[r2SCAN-D4//ωB97X-D3(BJ)] oxidative addition RuCl2(CO)2(g) + N2H4(g) → Ru(NH2)2Cl2(CO)2(g) (remark: the same calculation in ωB97M-V missed its lab check on activation energies; spin-contaminated): transition-state enthalpy at 298 K (relative to the separated reactants, singlet path, step 2 of 2) = -1.2 kJ/mol
[r2SCAN-D4//ωB97X-D3(BJ)] gas-phase product complex of the ligand metathesis Co(acac)2 + SiH2I2 → Co(acac)I + SiH2IOC(CH3)(CHC(CH3)(O)), quartet; acac: acetylacetonate (remark: not checked against measurements): enthalpy at 298 K relative to the separated reactants = -83.3 kJ/mol